Computed values

monoclinic HfO2 (space group P21/c), Ta on Hf's site next to interstitial H, charge -1, spin 1/2, about C1 symmetry, nucleus: Ta with 1 H at 1.79 Å and 7 O at 2.07 to 2.31 Å, part of the defect and with the most spin | HSE06 (remark: transition-metal guests' couplings missed their lab check; much of the isotropic part may be the PAW potential's error; the PAW potential made test molecules' isotropic parts too large; the orbital term is left out, and may be large; the isotropic part lacks core polarization; in a test radical the isotropic part was over 25% off the all-electron value) | isotropic hyperfine coupling constant of ¹⁸¹Ta: -519 MHz
wurtzite aluminium nitride, Ta(Al) defect, charge +1, spin 1/2, about Cs symmetry, nucleus: Ta with 5 N at 1.96 to 2.78 Å, part of the defect and with the most spin | PBEsol on HSE06 geometries (remark: transition-metal guests' couplings missed their lab check; much of the isotropic part may be the PAW potential's error; the PAW potential made test molecules' isotropic parts too large; the orbital term is left out, and may be large; the isotropic part lacks core polarization) | isotropic hyperfine coupling constant of ¹⁸¹Ta: -206 MHz
hafnium zirconate (space group Pc), (Ta(Hf)–La(Zr)) defect complex, polar orthorhombic phase, Hf and Zr in alternate (001) planes, charge +1, spin 1/2, about C1 symmetry, nucleus: Ta with 7 O at 1.93 to 2.24 Å, part of the defect, 5.12 Å from the atom with the most spin | HSE06 (remark: transition-metal guests' couplings missed their lab check; a lower, rearranged state exists; the PAW potential made test molecules' isotropic parts too large; the isotropic part lacks core polarization; in a test radical the isotropic part was over 25% off the all-electron value) | isotropic hyperfine coupling constant of ¹⁸¹Ta: -1.00 MHz